DFT results

With SevenNet-l3i5 (machine-learned potential), we obtain for monoclinic ordered Sc3Sn0.5Ge0.5Te2 (C2/m, no. 12) (remark: without LO-TO splitting) a highest Γ-point phonon frequency of 213 1/cm.
With MACE-MPA-0+D3(BJ) (machine-learned potential), we obtain for tetragonal cesium rhenium oxide (Cs3ReO4) (I-42m, no. 121) (remark: doubtful: it relaxed to a cell whose proportions differ from the given one's by over 8%; without LO-TO splitting) a highest Γ-point phonon frequency of 798 1/cm.